copper sulphate, Cl substitutional on O (1-fold site) in a sheet, 1 in 16 | SevenNet-l3i5 (machine-learned potential) (remark: not the ground state) | energy of substitution 0.82 eV
SnLaMg (P6$_{3}$/mmc, No. 194), Bi substitutional on Sn, 1 in 12 | SG4 (remark: doubtful: it includes the strain energy of another functional's geometry) | energy of substitution 0.07 eV
AgV$_{4}$Te$_{8}$ (I-4m2, No. 119), I substitutional on Te (4-fold site), 1 in 16 | AM05 (remark: doubtful: it includes the strain energy of another functional's geometry) | energy of substitution 0.00 eV
BiNiTe (P3m1, No. 156), Sb substitutional on Bi, 1 in 9 | rev-vdW-DF2 | energy of substitution -0.11 eV
Cu$_{2}$Pt$_{7}$ (P-31m, No. 162), Ni substitutional on Cu, 1 in 6 | r²SCAN+rVV10 (remark: doubtful: it includes the strain energy of another functional's geometry) | energy of substitution 0.10 eV
super-Cmcm indium(III) antimonide, Ti substitutional on In (site 1 of 2), 1 in 12 | PET-OMAD-S (machine-learned potential) | energy of substitution 0.17 eV
SnY$_{4}$Mg$_{3}$ (R-3m, No. 166), Ag substitutional on Mg (next to 3 Mg, 3 Sn and 8 Y), 1 in 12 | OFR2 (remark: doubtful: it includes the strain energy of another functional's geometry) | energy of substitution -0.26 eV
Ni3Ti-type Pt$_{3}$Ti, Bi substitutional on Ti (site 2 of 2), 1 in 12 | r²SCAN+SOC | energy of substitution 4.30 eV